DFT results

r²SCAN+rVV10 with HSE06 band edges gives Zn3Mo2O9(001) [P2_1/m] on an YTaO4(010) [P2/c] substrate a VBO (Zn3Mo2O9 − YTaO4) of 0.869 eV and a CBO (Zn3Mo2O9 − YTaO4) of -0.359 eV.
r²SCAN+rVV10 with HSE06 band edges gives As2Te3(001) [C2/m] on a Sb2Te2Se(0001) [R-3m] substrate a VBO (As2Te3 − Sb2Te2Se) of -0.0445 eV and a CBO (As2Te3 − Sb2Te2Se) of 0.414 eV.
r²SCAN+rVV10 with HSE06 band edges predicts that InVO4(001) [Cmcm] on a CsF(110) [Fm-3m] substrate has a VBO (InVO4 − CsF) of 0.727 eV and a CBO (InVO4 − CsF) of -1.97 eV.
r²SCAN+rVV10 with HSE06 band edges predicts that LaAlO3(11-20) [R-3c] on a MgTe2O5(001) [Pbcn] substrate has a VBO (LaAlO3 − MgTe2O5) of -1.65 eV and a CBO (LaAlO3 − MgTe2O5) of 0.325 eV.
r²SCAN+rVV10 with HSE06 band edges gives CuGaSe2(101) [I-42d] on a SrCN2(01-12) [R-3m] substrate, coincidence cell 3 a VBO (CuGaSe2 − SrCN2) of 0.560 eV and a CBO (CuGaSe2 − SrCN2) of -2.48 eV.
r²SCAN+rVV10 with HSE06 band edges gives MgS(100) [Fm-3m] on a ZrO2(001) [P4_2/nmc] substrate a VBO (MgS − ZrO2) of 2.11 eV and a CBO (MgS − ZrO2) of 0.256 eV.
r²SCAN+rVV10 with HSE06 band edges gives Ba2NF(0001) [R-3m] on an Y2SiO5(10-1) [C2/c] substrate a VBO (Ba2NF − Y2SiO5) of 3.84 eV and a CBO (Ba2NF − Y2SiO5) of -0.879 eV.
r²SCAN+rVV10 with HSE06 band edges predicts that Cs2TeCl6(100) [Fm-3m] on a TaON(100) [P2_1/c] substrate has a VBO (Cs2TeCl6 − TaON) of -0.344 eV and a CBO (Cs2TeCl6 − TaON) of -0.233 eV.